DFT results

| Formula | Symmetry | System | Theory | a-axis lattice constant [Å] | Unit cell dimension c [Å] | Average of the 4 shortest interatomic distances from the doping site [Å] | Volumetric strain based on volume per atom [%] |
|---|---|---|---|---|---|---|---|
| GdVO4 | I41/amd | Bi substituting for V, 1 in 6 | GGA-PBEsol | 7.230 | 6.407 | 1.973 | 3.038 |